DFT results

The (V_Al + C_Al) complex in sapphire (alumina) (charge -1, spin 1/2, about C1 symmetry, nucleus: Al with 6 O at 1.80 to 2.05 Å, 1.94 Å from the atom with the most spin) was studied in HSE (remark: the isotropic part lacks core polarization), where its isotropic ²⁷Al HFCC equals -19.7 MHz and its ²⁷Al anisotropic hyperfine constant b (A∥ = a + 2b) equals 1.02 MHz.
The (V_N + V_Al) complex in aluminum nitride (charge -1, spin 1/2, about Cs symmetry, nucleus: Al with 4 N at 1.85 to 1.91 Å, 3.03 Å from the atom with the most spin, mean of 2 alike) was studied in PBEsol on HSE06 geometries (remark: the isotropic part lacks core polarization), where its isotropic ²⁷Al HFCC equals 12.5 MHz and its ²⁷Al anisotropic hyperfine constant b (A∥ = a + 2b) equals 0.93 MHz.